Calculated properties

1. orthorhombic Ga3In3As2Sb4 (space group Pmm2), B(Ga) defect (site 1 of 3), 1 out of 6: HSE06 computed widest gap near the Fermi level 0.276 eV, computed gap between filled and empty levels 0.276 eV
2. Mn2Au3 (space group Fmmm), neutral Mn vacancy, 30-atom cell, Mn-rich: MACE-MPA-0 (machine-learned potential) formation energy 0.68 eV